First-principles data

Calculations on the (116)[1-10] symmetric tilt GB in C11b-structure MoSi2 with r2SCAN + Landauer transport (remark: this method missed its lab check on pure metals' clean boundaries; sensitive to the cell, as the crystal has few channels; may not be converged) yield a resistance-area product of 3.96 fΩ m², an average probability of electron reflection of 35.0 % and a Landauer conductance per unit area of 0.08827 ×10¹⁵ S/m².
Calculations on the bcc W(110) / 4 atomic planes of bcc Ta(110) / bcc W(110) junction (listed from the bottom up, strained by up to 2.7%, close-packed rows parallel) with PBEsol + Landauer transport (remark: the same calculation in r2SCAN missed its lab check on sharp joins of pure metals; an idealized interface) yield a resistance-area product of 1.13 fΩ m², an average probability of electron reflection of 49.8 % and a Landauer conductance per unit area of 0.4399 ×10¹⁵ S/m².
Calculations on a junction of two fcc Ir(111) electrodes with 6.9 F atoms per nm² between them (bottom-up layer sequence, 0° between close-packed rows, leads aligned with one another) with PBEsol with spin–orbit coupling + Landauer transport (remark: the same calculation in r2SCAN missed its lab check on sharp joins of pure metals; an idealized interface; a lower structure may exist) yield a resistance-area product of 0.856 fΩ m², an average probability of electron reflection of 60.8 % and a Landauer conductance per unit area of 0.7103 ×10¹⁵ S/m².
With PBEsol with spin–orbit coupling + Landauer transport, we obtain for the (103)[010] symmetric tilt GB in C11b-structure WSi2 (remark: the same calculation in r2SCAN missed its lab check on pure metals' clean boundaries; sensitive to the cell, as the crystal has few channels) a resistance-area product of 6.36 fΩ m², an average probability of electron reflection of 51.4 % and a Landauer conductance per unit area of 0.08080 ×10¹⁵ S/m².
Calculations on the Σ53 (6-41)[11-2] symmetric tilt grain boundary in fcc Al with PBEsol + Landauer transport (remark: the same calculation in r2SCAN missed its lab check) yield a resistance-area product of 0.331 fΩ m², an average probability of electron reflection of 32.8 % and a Landauer conductance per unit area of 0.9905 ×10¹⁵ S/m².
Calculations on the asymmetric 48.9° grain boundary (1 -4 0)/(-10 -2 7) (Σ51) in bcc Mo with PBEsol + Landauer transport (remark: the same calculation in r2SCAN missed its lab check) yield a resistance-area product of 0.981 fΩ m², a mean electron reflectivity seen from the (1 -4 0) grain of 56.3 %, a mean electron reflectivity seen from the (-10 -2 7) grain of 54.0 % and a Landauer conductance per unit area of 0.5620 ×10¹⁵ S/m².
Calculations on the bcc Mo(110) / Mo-terminated A15 Mo3Si(001) junction (from bottom to top, interface supercell of 20:6 surface cells, strain no more than 2%, close-packed rows 10° off those of the crystal before) with r2SCAN + Landauer transport (remark: this method missed its lab check on sharp joins of pure metals; an idealized interface; may not be converged) yield a resistance-area product of 1.42 fΩ m², an average probability that an electron coming from the lower Mo is reflected of 64.7 %, an average reflection probability of electrons arriving from the overlying Mo3Si of 49.8 % and a Landauer conductance per unit area of 0.4021 ×10¹⁵ S/m².
With LAK + Landauer transport, we obtain for the Lu-rich antiphase boundary on (1 0 1) with displacement vector 1/2[1 -1 0] in L12 Al3Lu (remark: the same calculation in r2SCAN missed its lab check on pure metals' clean boundaries) a resistance-area product of 1.35 fΩ m², an average probability of electron reflection of 43.3 % and a Landauer conductance per unit area of 0.3216 ×10¹⁵ S/m².
Calculations on the Σ33 (714)[11-2] symmetric tilt grain boundary in CsCl-type RuAl with r2SCAN + Landauer transport (remark: this method missed its lab check on pure metals' clean boundaries) yield a resistance-area product of 1.18 fΩ m², an average probability of electron reflection of 61.4 % and a Landauer conductance per unit area of 0.5199 ×10¹⁵ S/m².
Calculations on the Pt-rich antiphase boundary on (1 1 1) with displacement vector 1/2[1 0 0] in fluorite PtAl2 with PBEsol with spin–orbit coupling + Landauer transport (remark: the same calculation in r2SCAN missed its lab check on pure metals' clean boundaries) yield a resistance-area product of 0.905 fΩ m², an average probability of electron reflection of 44.7 % and a Landauer conductance per unit area of 0.4937 ×10¹⁵ S/m².
With r2SCAN + Landauer transport, we obtain for the fcc Cu(111) / one sheet of 2H-TaS2 / fcc Cu(111) junction (listed from the bottom up, matched at 12:7:12 surface cells, strained by up to 0.4%, each crystal's close-packed rows turned from the last one's by 11° then 11°, the two leads aligned, taking the sheet's zigzag rows) (remark: this method missed its lab check on sharp joins of pure metals; an idealized interface) a resistance-area product of 7.70 fΩ m², an average probability of electron reflection of 89.6 % and a Landauer conductance per unit area of 0.1164 ×10¹⁵ S/m².
With r2SCAN + Landauer transport, we obtain for the Σ13 (431)[-111] symmetric tilt grain boundary in CsCl-type RhAl (remark: this method missed its lab check on pure metals' clean boundaries) a resistance-area product of 5.42 fΩ m², an average probability of electron reflection of 69.5 % and a Landauer conductance per unit area of 0.1284 ×10¹⁵ S/m².
Calculations on the hcp Ru(0001) / Ir2Si-terminated MnP-type IrSi(101) junction (listed from the bottom up, matched at 12:3 surface cells, strained by up to 2.1%, close-packed rows parallel) with LAK + Landauer transport (remark: the same calculation in r2SCAN missed its lab check on sharp joins of pure metals; an idealized interface; may not be converged) yield a resistance-area product of 5.61 fΩ m², an average probability that an electron coming from the lower Ru is reflected of 92.7 %, an average reflection probability of electrons arriving from the overlying IrSi of 43.9 % and a Landauer conductance per unit area of 0.1218 ×10¹⁵ S/m².
Calculations on Al substituting for Sc at the asymmetric 35.4° grain boundary (1 -4 1)/(-11 -4 5) (Σ27) in L12 Al3Sc (lowest-energy of the configurations sampled, 1.88 antisite atoms nm⁻²) with PBEsol + Landauer transport (remark: the same calculation in r2SCAN missed its lab check on pure metals' clean boundaries) yield a resistance-area product of 1.69 fΩ m², a mean electron reflectivity seen from the (1 -4 1) grain of 49.7 %, a mean electron reflectivity seen from the (-11 -4 5) grain of 48.6 % and a Landauer conductance per unit area of 0.2916 ×10¹⁵ S/m².
Calculations on the W(110)/Rh(111) bcc/fcc interface (from bottom to top, interface supercell of 5:6 surface cells, strain no more than 1.9%, close-packed rows 19° off those of the crystal before) with r2SCAN + Landauer transport (remark: this method missed its lab check; an idealized interface; it has moments that may be an artifact; a lower structure may exist) yield a resistance-area product of 1.52 fΩ m², an average probability that an electron coming from the lower W is reflected of 46.4 %, an electron reflection coefficient R (mean), top Rh side incidence of 81.4 % and a Landauer conductance per unit area of 0.4194 ×10¹⁵ S/m².
With PBEsol + Landauer transport, we obtain for the Σ9 (221)[1-10] symmetric tilt grain boundary in rock-salt TaC (remark: the same calculation in r2SCAN missed its lab check on pure metals' clean boundaries) a resistance-area product of 1.33 fΩ m², an average probability of electron reflection of 59.8 % and a Landauer conductance per unit area of 0.4495 ×10¹⁵ S/m².
Calculations on the fcc-Cu Σ13 symmetric tilt GB with boundary plane (431) and misorientation axis [-111] with PBEsol + Landauer transport (remark: the same calculation in r2SCAN missed its lab check) yield a resistance-area product of 0.141 fΩ m², an average probability of electron reflection of 14.1 % and a Landauer conductance per unit area of 0.9954 ×10¹⁵ S/m².
With r2SCAN + Landauer transport, we obtain for the TiSi2(001)/B/TiSi2(001) sandwich structure (C54 TiSi2, 6.8 B atoms per nm²) (order: bottom to top, close-packed rows: parallel, axis convention: a < b < c) (remark: this method missed its lab check on sharp joins of pure metals; an idealized interface; a lower structure may exist) a resistance-area product of 2.02 fΩ m², an average probability of electron reflection of 52.1 % and a Landauer conductance per unit area of 0.2578 ×10¹⁵ S/m².
With PBEsol + Landauer transport, we obtain for the Σ9 (111)/(-1-15)[1-10] asymmetric tilt grain boundary in rock-salt ZrN (remark: the same calculation in r2SCAN missed its lab check on pure metals' clean boundaries) a resistance-area product of 1.72 fΩ m², a mean electron reflectivity seen from the (111) grain of 67.2 %, a mean electron reflectivity seen from the (-1-15) grain of 64.6 % and a Landauer conductance per unit area of 0.3839 ×10¹⁵ S/m².
Calculations on the Al-terminated θ-CuAl2(110) / 4 atomic planes of W2N (fcc metal with ordered N in half of its octahedral holes)(001) / Al-terminated θ-CuAl2(110) junction (stack listed bottom to top, 5:6:5 surface unit cells, maximum strain 3.7%, twist between close-packed rows of successive crystals 16° then 16°) with r2SCAN + Landauer transport (remark: this method missed its lab check on sharp joins of pure metals; an idealized interface; may not be converged; a lower structure may exist) yield a resistance-area product of 3.72 fΩ m², an average probability of electron reflection of 76.8 % and a Landauer conductance per unit area of 0.2066 ×10¹⁵ S/m².
Calculations on the fcc Cu(111) / fluorite PtAl2(110) junction (from bottom to top, interface supercell of 14:3 surface cells, strain no more than 2.4%, close-packed rows 4° off those of the crystal before) with r2SCAN + Landauer transport (remark: this method missed its lab check on sharp joins of pure metals; an idealized interface) yield a resistance-area product of 0.442 fΩ m², an average probability that an electron coming from the lower Cu is reflected of 39.0 %, an average reflection probability of electrons arriving from the overlying PtAl2 of 21.4 % and a Landauer conductance per unit area of 0.6826 ×10¹⁵ S/m².
With PBEsol + Landauer transport, we obtain for the C11b MoSi2(110) / CsCl-type IrAl(110) junction (from bottom to top, interface supercell of 8:11 surface cells, strain no more than 2%, close-packed rows 13° off those of the crystal before) (remark: the same calculation in r2SCAN missed its lab check on sharp joins of pure metals; an idealized interface; sensitive to the cell, as the crystal has few channels) a resistance-area product of 22.3 fΩ m², an average reflected fraction of electrons incident from the lower MoSi2 crystal of 69.5 %, an average reflection probability of electrons arriving from the overlying IrAl of 89.4 % and a Landauer conductance per unit area of 0.03569 ×10¹⁵ S/m².
Calculations on the 90° (-7 -4 5)/(1 -2 1) asymmetric grain boundary in θ-CuAl2 with r2SCAN + Landauer transport (remark: this method missed its lab check on pure metals' clean boundaries) yield a resistance-area product of 0.855 fΩ m², a mean electron reflectivity seen from the (-7 -4 5) grain of 45.5 %, a mean electron reflectivity seen from the (1 -2 1) grain of 44.5 % and a Landauer conductance per unit area of 0.5258 ×10¹⁵ S/m².
With r2SCAN + Landauer transport, we obtain for the Σ59 (7-13)[11-2] symmetric tilt grain boundary in rock-salt TiC (remark: this method missed its lab check on pure metals' clean boundaries) a resistance-area product of 24.5 fΩ m², an average probability of electron reflection of 88.7 % and a Landauer conductance per unit area of 0.03623 ×10¹⁵ S/m².
Calculations on the (22-43)[1-100] symmetric tilt grain boundary of hcp Re with PBEsol + Landauer transport (remark: the same calculation in r2SCAN missed its lab check) yield a resistance-area product of 0.945 fΩ m², an average probability of electron reflection of 53.6 % and a Landauer conductance per unit area of 0.5675 ×10¹⁵ S/m².
With PBEsol with spin–orbit coupling + Landauer transport, we obtain for the Σ73 (1 1 12)[1-10] symmetric tilt grain boundary in bcc Ta (remark: the same calculation in r2SCAN missed its lab check) a resistance-area product of 0.497 fΩ m², an average probability of electron reflection of 47.3 % and a Landauer conductance per unit area of 0.9521 ×10¹⁵ S/m².
Calculations on the Σ77 (8-23)[11-2] symmetric tilt grain boundary in CsCl-type NiAl with LAK + Landauer transport (remark: the same calculation in r2SCAN missed its lab check on pure metals' clean boundaries) yield a resistance-area product of 0.583 fΩ m², an average probability of electron reflection of 37.1 % and a Landauer conductance per unit area of 0.6364 ×10¹⁵ S/m².
Calculations on the hcp Ru(0001) / C40 TaSi2(0001) junction (stack given from the bottom up, 3/1 in-plane cell matching, maximum strain 1%, parallel close-packed rows) with PBEsol + Landauer transport (remark: the same calculation in r2SCAN missed its lab check on sharp joins of pure metals; an idealized interface) yield a resistance-area product of 3.14 fΩ m², an average probability that an electron coming from the lower Ru is reflected of 87.7 %, an average reflection probability of electrons arriving from the overlying TaSi2 of 41.4 % and a Landauer conductance per unit area of 0.2053 ×10¹⁵ S/m².
Calculations on the Ru/a-TaN/Ru junction with an approximately 15 Å film of melt-quenched TaN between hcp Ru(0001) slabs (lowest-energy structure of 3 small-cell samples, stack written from bottom to top, close-packed directions parallel) with r2SCAN + Landauer transport (remark: this method missed its lab check on sharp joins of pure metals; a learned potential made the glass) yield a resistance-area product of 8.17 fΩ m², an average probability of electron reflection of 93.3 % and a Landauer conductance per unit area of 0.1141 ×10¹⁵ S/m².
With PBEsol + Landauer transport, we obtain for the asymmetric 44.4° grain boundary (1 -11 5)/(-1 -1 1) (Σ21) in fcc Rh (remark: the same calculation in r2SCAN missed its lab check) a resistance-area product of 0.443 fΩ m², a mean electron reflectivity seen from the (1 -11 5) grain of 51.8 %, a mean electron reflectivity seen from the (-1 -1 1) grain of 48.7 % and a Landauer conductance per unit area of 1.133 ×10¹⁵ S/m².
With PBEsol with spin–orbit coupling + Landauer transport, we obtain for the bcc W(110) / one sheet of graphene / fcc Cu(111) junction (from the bottom layer upward, supercells of 7:9:9 surface cells, maximum applied strain 2.6%, layer-to-layer rotations of 6° then 0° in the close-packed rows, zigzag rows for the sheet) (remark: the same calculation in r2SCAN missed its lab check on sharp joins of pure metals; an idealized interface) a resistance-area product of 4.94 fΩ m², an average probability that an electron coming from the lower W is reflected of 79.1 %, an electron reflection coefficient R (mean), top Cu side incidence of 85.3 % and a Landauer conductance per unit area of 0.1664 ×10¹⁵ S/m².
With r2SCAN + Landauer transport, we obtain for the (31-43) twin interface in hcp Zr (remark: this method missed its lab check; may depend on the cell's size) a resistance-area product of 3.36 fΩ m², an average probability of electron reflection of 62.8 % and a Landauer conductance per unit area of 0.1870 ×10¹⁵ S/m².